At the B2GP-PLYP-D3(BJ)//ωB97X-D3(BJ) level, the gas-phase dissociative electron attachment e⁻ + HfCp2Cl → HfCp2⁻ + Cl (remark: not checked against measurements) shows a thermodynamic threshold energy at 0 K of 5.31 eV.

At the scalar-relativistic r2SCAN level, an isolated Ta⁰–Au⁰ atom pair (lowest-energy electronic solution found, interaction potential in units of the bare nucleus–nucleus Coulomb energy) (remark: not checked against measurements) shows an interatomic screening function at 0.45 Å separation of 0.0412, an interatomic screening function at 0.5 Å separation of 0.0322, an interatomic screening function at 0.6 Å separation of 0.0196, an interatomic screening function at 0.7 Å separation of 0.0125, an interatomic screening function at 0.8 Å separation of 0.00819 and an interatomic screening function at 0.9 Å separation of 0.00544.

At the hybrid DFT (HSE06) level, interstitial oxygen in amorphous Ga2O3 (at a site where it rests at charge 0 as a peroxide ion, with O bonded to Ga at 1.93 Å, Ga at 1.95 Å, and O bonded to Ga at 1.93 Å) (remark: a learned potential made the glass; not checked against measurements, and a related check on crystals missed; a single hole may be bound too weakly; one site in one model) shows a charge-state transition level (0/−) under the CBM of 1.03 eV, a charge-state transition level (−/2−) under the CBM of 1.45 eV, an acceptor ionization energy (0/−) of 2.63 eV and a charge-state transition level (−/2−) referenced to the VBM of 2.21 eV.

At the DFT (r2SCAN) level, a Ga atom (bonded to 4 O; 3.04 Å from the defect) at an O vacancy holding two H (charge +2; as one H on metal and a hydroxyl; the missing O was bonded to 4 Ga; nearest metals Ga at 1.8 Å, Ga at 2.0 Å, Ga at 2.2 Å, Ga at 2.2 Å and Ga at 3.3 Å) in a-In-Ga-O (cation ratio In:Ga = 1:2) (remark: not checked against measurements; a learned potential made the glass; without the cell's charged background, about 0.2 eV higher per unit of positive charge; with the core hole its sign may differ) shows a ΔEB(Ga 1s, initial state) with respect to the pristine-film Ga average of 0.46 eV and a Ga 1s binding energy shift without final-state effects, relative to the same atom in the absence of the defect of 0.30 eV.

At the r2SCAN+rVV10 in VASP level, COS on clean RuAl(110) (molecularly adsorbed at 1.00 per nm²) (remark: this method missed its lab check; at best metastable, as a reacted form is lower in r2SCAN+rVV10) shows a ΔE_ads (negative means binding) of -1.95 eV.

According to r2SCAN+rVV10, vacancy-compensated Sc-doped Pca2₁ HfO2, Sc on 6.25% of cation sites and vacancies on 1.56% of O sites ((001) thin film under -1% biaxial strain, one quasirandom Hf30Sc2O63 supercell) has a V/N_cation of 32.68 Å^3, a mean polar shift of the anions from ideal fluorite positions of 0.279 Å and an average in-plane stress (positive = tensile, negative = compressive) of -4.9 GPa.

At the HSE06 on r2SCAN geometries level, Mo_i in amorphous GeO2 (net charge +1, Fermi energy at midgap, cell average over ground-state sites) (remark: not checked against measurements; a learned potential made the glass) shows a solution energy relative to a free Mo atom of -5.98 eV.

At the DFT (r2SCAN) level, a freestanding 1.23-nm-thick (111)-oriented thin film of cubic CoSi2 (Fm-3m, no. 225) (atomic layers: 12, termination: Si on Co (both surfaces), as-cut outer layer spacing: 0.77 Å, adsorbate: F (ordered, top surface, 8.2 atoms/nm²), temperature: 300 K, current direction: [10-1], projection: atomic spheres) shows a ballistic conductance projected onto layer 6 from the top (Si), normalised to the total of 2.2 %, a ballistic conductance projected onto layer 7 from the top (Si), normalised to the total of 2.4 %, a ballistic conductance projected onto layer 8 from the top (Co), normalised to the total of 17.9 %, a ballistic conductance projected onto layer 9 from the top (Si), normalised to the total of 2.8 %, a ballistic conductance projected onto layer 10 from the top (Si), normalised to the total of 2.9 % and a ballistic conductance projected onto layer 11 from the top (Co), normalised to the total of 27.1 %.